Computed values

PdNi<sub>4</sub>Cu<sub>4</sub>(001) (I4/mmm), 5.3 Å film by GGA-PBEsol → density of states within about 0.2 eV of the Fermi level 1.389 states/eV per atom, spin polarisation near the Fermi level -66.35 %, largest spin moment on one atom 0.618 μB
Zr<sub>3</sub>Al<sub>2</sub>(100) (P4<sub>2</sub>/mnm), 15.2 Å film by vdW-DF2 → density of states within about 0.2 eV of the Fermi level 1.190 states/eV per atom
Rh<sub>3</sub>Ni<sub>7</sub>(110) (C2/m), 13.8 Å film by GGA-PBEsol → density of states within about 0.2 eV of the Fermi level 1.647 states/eV per atom, spin polarisation near the Fermi level -37.68 %, largest spin moment on one atom 0.786 μB
Sc<sub>3</sub>Ru<sub>2</sub>Au(101) (P4/mmm), 12.3 Å film by HSE → density of states within about 0.2 eV of the Fermi level 0.387 states/eV per atom
HfCuGe2 (P4/nmm), (101) surface, 10.4 Å film by MS-B86bl → density of states within about 0.2 eV of the Fermi level 0.499 states/eV per atom
BaSrZnAl (R3m) by LDA → density of states within about 0.2 eV of the Fermi level 1.139 states/eV per atom, mean Fermi velocity 2.278 10⁵ m/s
Nb<sub>5</sub>Mn (P4/mmm) by HSE → density of states within about 0.2 eV of the Fermi level 0.795 states/eV per atom
Ta2AuAl (P4mm), (110) surface, 6.0 Å film by r²SCAN+SOC (remark: doubtful) → density of states within about 0.2 eV of the Fermi level 0.623 states/eV per atom